At the PBEsol at r²SCAN's lattice level, the H_i defect in cubic diamond (carbon) (defect charge -1, local symmetry D3d) shows a mean distance from H to 2 C neighbours (for the defect's H) of 1.168 Å.